{"formula": "monoclinic W2SeTe3", "sg": "Pm, monoclinic", "xc": "mBEEF", "mean density of states in a window of roughly ±0.2 eV centred on E_F [states/eV per atom]": 0.178}
{"formula": "V7Co", "sg": "Im-3m", "xc": "r²SCAN+rVV10", "mean density of states in a window of roughly ±0.2 eV centred on E_F [states/eV per atom]": 1.209}